First-principles data

- NbTaW2Si2 in Fmm2: revTPSS density of states within about 0.2 eV of the Fermi level 0.756 states/eV per atom
- Ti₄Al in I4/m, on the lattice of Zr4Al: PBEsol+SOC density of states within about 0.2 eV of the Fermi level 1.560 states/eV per atom, largest spin moment on one atom 0.136 μB, largest orbital moment on one atom, in size 0.002 μB
- VPtGa in P6̄2m: r²SCAN (remark: doubtful) density of states within about 0.2 eV of the Fermi level 0.820 states/eV per atom
- AgIn in Amm2: r2SCAN+SOC (remark: doubtful) density of states within about 0.2 eV of the Fermi level 0.353 states/eV per atom
- B2 NiMn in Pm-3m, +3% uniaxial strain along [111]: HISS density of states within about 0.2 eV of the Fermi level 0.125 states/eV per atom, spin polarisation near the Fermi level 100 %, largest spin moment on one atom 4.158 μB, energy relative to the unstrained cell 8.048 meV/atom, uniaxial stress, positive in tension 7.347 GPa
- HfZn7 in Fm-3m: rev-vdW-DF2 density of states within about 0.2 eV of the Fermi level 0.634 states/eV per atom
- V₆AlSb in Pm3̄: HSE density of states within about 0.2 eV of the Fermi level 1.210 states/eV per atom
- MoNbV₄ in F4̄3m: MS2 (remark: doubtful: the average over energy may be far from the value at the Fermi level itself, and can even change the other way) density of states within about 0.2 eV of the Fermi level 0.538 states/eV per atom
- CaCu4P2 in R-3m, on the lattice of CaCu4As2: SOGGA density of states within about 0.2 eV of the Fermi level 0.191 states/eV per atom
- NiTaP2 in P63/mmc: optB88-vdW density of states within about 0.2 eV of the Fermi level 0.443 states/eV per atom
- Pt₂B in Pnnm: HSE12 density of states within about 0.2 eV of the Fermi level 0.169 states/eV per atom
- NbZn₂ in P6/mmm: HSE density of states within about 0.2 eV of the Fermi level 0.255 states/eV per atom, mean Fermi velocity 5.271 10⁵ m/s, shear modulus (Hill average) 101.9 GPa, Young's modulus (Hill average) 246.5 GPa, elastic constant C11 266.7 GPa, elastic constant C12 73.05 GPa